DFT results

FeCo8 (I4/mmm), +2% uniaxial strain along [110] | r2SCAN | total magnetic moment per atom 1.9 μB/atom
Mn4FePtNi4 (P4/m) | HISS (remark: doubtful: it relaxed to a cell whose proportions differ from the given one's by over 8%) | total magnetic moment per atom 2.5 μB/atom
rhombohedral Mo₃Co₃Pt (R3m, No. 160), under 8 GPa pressure | PBEsol | total magnetic moment per atom 0.3 μB/atom
dinickel orthosilicate spinel, uniaxial [111] strain of -1% | WC | total magnetic moment per atom 0.6 μB/atom